HfV2Ag2 (Cmcm) was studied in r²SCAN, where its N(E) within ~0.4 eV of EF equals 0.771 states/eV per atom.
A tin substitutional on bismuth (Sn_Bi) in Cu3BiS4 (Pmn21) (substitution level 1/4) was studied in r2SCAN+D3(BJ)-ATM, where its N(E) within ~0.4 eV of EF equals 0.594 states/eV per atom.
Ru6Ta5MoNi4 (Fmm2) was studied in HSE06, where its N(E) within ~0.4 eV of EF equals 0.703 states/eV per atom.
Au5Sn (R32) was studied in HISS, where its N(E) within ~0.4 eV of EF equals 0.230 states/eV per atom.
A neutral palladium antisite on the tin site (Pd_Sn) in Pd5SnGe (P4/mmm) (28-atom simulation cell) was studied in HSE06, where its N(E) within ~0.4 eV of EF equals 0.268 states/eV per atom.
Within MS1, CaAu6Si2 (P4/mmm) is found to have a N(E) within ~0.4 eV of EF of 0.302 states/eV per atom.
A gold substitutional on lead (Au_Pb) (site 1 of 2) in Pb2ZrNbO6 (R3m) (substitution level 1/8) was studied in HSE06, where its N(E) within ~0.4 eV of EF equals 0.191 states/eV per atom.
Within OFR2, a tin substitutional on cobalt (Sn_Co) (12-fold site) in Co2Al5 (P63/mmc) (substitution level 1/8) is found to have a N(E) within ~0.4 eV of EF of 0.374 states/eV per atom.
A neutral germanium antisite on the phosphorus site (Ge_P) in YFe2GeP (I4mm) (25-atom simulation cell) was studied in LAK (remark: doubtful: the average over energy may be far from the value at the Fermi level itself, and can even change the other way), where its N(E) within ~0.4 eV of EF equals 0.646 states/eV per atom.
Within MS-PBEl, a neutral tin self-interstitial (Sn_i) in Mg6Sn5Bi (C2/m) (24-atom simulation cell) is found to have a N(E) within ~0.4 eV of EF of 0.395 states/eV per atom.
Within HISS, L12 Ni3Sn (Pm-3m) is found to have a N(E) within ~0.4 eV of EF of 0.421 states/eV per atom.
An indium substitutional on germanium (In_Ge) in Hf3Ge2 (P4/mbm) (substitution level 1/12) was studied in r²SCAN, where its N(E) within ~0.4 eV of EF equals 0.626 states/eV per atom.